Computed values

| Crystal | Space group | Method | Calculated band gap [eV] |
|---|---|---|---|
| PtZrSi | F4̄3m | GW (G₀W₀@PBE) | 1.71 |